r2SCAN meta-GGA gives Ga2B2N3As (R3m, rhombohedral) a computed band gap of 0.00 eV.